DFT results

YLu7C3N (Cm)
functional: HSE12s
remark: doubtful: it includes the strain energy of another functional's geometry
energy of mixing from Y8C3N and Lu8C3N in the R-3m structure: 0.433 meV/atom